Simulation summary

Crystal & Symmetry & Case & Method & Remark & Result \\
\hline
rutile TiO2 & P42/mnm & Os on Ti's site, net spin 3 μB at charge +1 and 2 μB at charge 0 & HISS & depends on the cell's size & mass-weighted structural difference ΔQ = (Σ m_i ΔR_i²)^½ between charge states +1 and 0 1.32 amu^½ Å; largest single-atom relaxation between charge states +1 and 0 0.08 Å \\
bare zinc-blende ZnS(110) & - & etch step *ZnCl + HCl(g) → *ZnCl-Cl + H (on 1 S) (HCl splitting its H-Cl bond; once the site has reacted with 1 HCl), 1.22 nm² cell & RPBE//r2SCAN+rVV10 & not checked against measurements; other bonds change too & energy of the lowest-lying product found for the same dissociation relative to the separated reactants (connectivity may differ from that written) -0.18 eV \\
low-cristobalite SiO2(101) (single-silanol coverage: 4.9 nm⁻²) & - & band of the Si-O stretch of OH bonded to Si (mixed with the motion of the slab's own bonds; one mode per cell) at the reacting site before the step O-HfCl3* + H → O-HfCl2* + HCl (earlier: HfCl4 binds at O-H and loses Cl as HCl), computational cell 1.6 nm² in area & r2SCAN+rVV10 & such values missed their lab check in r2SCAN+rVV10 & harmonic normal-mode frequency 929 cm⁻¹; harmonic wavenumber ν̃ of the deuterated analogue (D instead of H) 909 cm⁻¹ \\
Rh_Pt + V_Se complex in suspended monolayer 1T-PtSe2 & - & - & r2SCAN+rVV10 & - & most stable charge state for E_F at midgap 0.00 e \\
β-Si3N4(0001) with NH2 and NH coverages of 6.0 and 6.0 nm⁻² & - & band of the antisymmetric N-C stretch of CH3 bonded to N (one mode per cell) at the reacting site after the step N-H* + SiMe3(NMe2) → N-SiMe2(NMe2)* + CH4, computational cell 1.5 nm² in area & PBEsol & such values missed their lab check in r2SCAN+rVV10; the product may have lower forms & harmonic normal-mode frequency 1192 cm⁻¹ \\
amorphous gallium zinc oxide with an atomic Ga:Zn ratio of 2:1 & - & O atom (bonded to 1 Ga and 3 Zn; 2.68 Å from the defect) at an O vacancy holding one H (charge -1; as H on metal; the missing O was bonded to 2 Ga and 2 Zn; nearest metals Ga at 1.8 Å, Zn at 2.1 Å, Zn at 2.1 Å, Ga at 2.4 Å and Ga at 3.3 Å) & HSE06 on r2SCAN geometries & such values missed their lab check; a learned potential made the glass; metals trap two of the electrons; includes a lasting rearrangement of the glass & ¹⁷O NMR quadrupolar coupling parameter C_Q 4.06 MHz \\
gaseous V(NCO)4⁻ & - & triplet, anion of: tetrakis(isocyanato)vanadium & ωB97M-V//ωB97X-D3(BJ) & the singlet is spin-contaminated, so the true gap is probably about twice this & ΔE_elec(singlet − triplet) 0.52 eV \\
AsGa & No. 216 & interstitial O at the Ga-core 90° Lomer dislocation, Burgers vector 1/2⟨110⟩, line along ⟨110⟩, glide plane (001), core structure: 5/7 ring, one defect per 16.0 Å of line & r2SCAN & this method missed its lab check in Si; may be much too strong, as the cell's other dislocations add to the shear; the clean dislocation would itself be charged; the crystal between the cell's cores is strongly sheared & binding energy to the dislocation in charge state 0 (positive = attractive) 1.63 eV \\
a-InGaZnO (In:Ga:Zn = 1:2:1) & - & Ga atom (bonded to 5 O; 2.53 Å from the defect) at interstitial H (charge +1; as a hydroxyl; nearest metals Ga at 2.4 Å, Ga at 2.5 Å, Zn at 2.9 Å, In at 3.1 Å and Ga at 3.2 Å) & r2SCAN & not checked against measurements; a learned potential made the glass; without the cell's charged background, about 0.2 eV higher per unit of positive charge; with the core hole its sign may differ & initial-state Ga 1s binding energy relative to the average for gallium in the defect-free film 0.08 eV; ΔE_B(Ga 1s, initial state) with respect to the same site in the defect-free cell 0.38 eV \\
an O vacancy near the interface of amorphous La2O3 on amorphous SiO2 & - & 5.8 Å into the amorphous SiO2 from interface 2, at a site bonded to 2 Si & TASK & one site in one model; a metastable level in HSE06; the same calculation in HSE06 missed its lab check & Fermi level above the amorphous La2O3 VBM at which charge states +1 and 0 have equal formation energy 0.62 eV \\
Si-terminated IrSi(011) with N at the transition state for inward diffusion & - & axes b < a < c, the most weakly bound atom of an adsorbed layer of 5.1 N atoms/nm² (4 per cell), with the others left on the surface, between its most stable site on the surface and that up to 2.15 Å deep & rev-vdW-DF2 & the layer reconstructs the surface, and other reconstructions may be lower; a whole plane shifted sideways, so it may depend on the slab's size; the saddle leads to a state with another adatom moved & vertical offset of N above the highest atoms of the clean substrate -1.54 Å; shortest N–Si distance 1.75 Å; shortest N–Ir distance 1.99 Å; distance between N and its nearest N neighbour in the adsorbed layer 2.43 Å; q_Bader(N) -1.45 e \\
distorted, bare (100) slab of cubic TaN & - & F atom (bonded to B, and to Ta of the surface; one of 2 alike) of intact adsorbed BF3, adsorbate coverage of 0.65 per nm² & r2SCAN+rVV10 & the thin slab distorts; the surface is metastable, as it has a lower form & internuclear distance of the fluorine-boron bond 1.49 Å; fluorine–tantalum bond distance to the surface 2.22 Å; height above the topmost non-hydrogen atom of the adsorbate-free surface 1.6 Å \\